DFT results

formula & space group & method & line resistivity at 8 nm linewidth and 300 K (square cross-section, r2SCAN) [uOhm cm] \\
\hline
trigonal ScZr4B4C3 & P-3m1 & r2SCAN & 38.1 \\
trigonal Re4Pt3 & P-3m1 & r2SCAN & 31.6 \\
HfTi3Ir4GeSb3 & R3m & r2SCAN & 185.7 \\
trigonal Cu7Ni2Te12 & P-31m & r2SCAN & 86.6 \\
ZrTi2B6 & P6/mmm & r2SCAN & 29.0 \\
cubic Mo7Si & Pm-3 & r2SCAN & 56.3 \\
orthorhombic ScNiZn & Cmcm & r2SCAN & 21.1 \\
orthorhombic ScCuBe4 & Cmmm & r2SCAN & 16.0 \\
tetragonal Sc4GeS3 & P4/mmm & r2SCAN & 50.6 \\
orthorhombic YCoGe2 & Cmcm & r2SCAN & 22.2 \\
cubic Mg2PtHg & Fm-3m & r2SCAN & 18.1 \\
tetragonal ZnSc6N4 & I4/mmm & r2SCAN & 35.5 \\